First-principles data

Formula  Space group  Case  Method  Remark  Result
silanol-terminated SiO2 (α-cristobalite, (101) face) with 4.9 single ≡Si–OH sites per nm²  -  C atom (in C7H12HfN; bonded to H, 2 C and Hf; one of 5 alike) of the adsorbed product of the step O-Hf(C5H5)(NMe2)2* + H2 → O-HfH(C5H5)(NMe2)* + HNMe2 (earlier: HfCp(NMe2)3 binds at O-H and loses NMe2 as HNMe2), surface coverage 0.61 nm⁻²  PBEsol ΔSCF on r²SCAN+rVV10 geometries  not checked against measurements; the product may have lower forms  C 1s core-level shift (CLS) referenced to the C atom with H, 2 C and Hf neighbors in an isolated HfCp(NMe2)3 molecule 0.35 eV
WN  Pm-3m  S trapped at a vacancy of N, S next to 4 W and 8 N  r²SCAN  -  net Bader charge of sulfur -1.07 e; volume of the S atom's Bader basin 15.7 Å³
Br solute atom at the Σ9 (114) symmetric tilt grain boundary about the [1-10] axis in body-centred cubic Mo  -  1 solute atom per 0.84 nm²  r²SCAN  only its sign was checked against measurements  Rice-Wang change in work of separation per solute atom, solute left in its as-cleaved position (negative if embrittling) -3.93 eV; W_sep(segregated) − W_sep(clean), as-cleaved solute position -0.75 J m⁻²
baddeleyite (zirconia)  -  manganese incorporated on the zirconium sublattice (Mn_{Zr}), charge +2, spin 1/2, about C1 symmetry, nucleus: O with 1 Mn at 1.87 Å and 2 Zr at 2.10 Å, 1.87 Å from the atom with the most spin  HSE06  the ground state is unsure; may be spin-contaminated  ¹⁷O Fermi contact term 2.75 MHz; A_dip(¹⁷O) (A∥ = A_iso + 2A_dip) 14.2 MHz; CQ(¹⁷O) -4.45 MHz; asymmetry parameter of the electric-field-gradient (EFG) tensor 0.26; net unpaired spin inside the atomic Voronoi polyhedron -0.031 electrons; integrated s spin density inside the atomic PAW sphere -0.001 electrons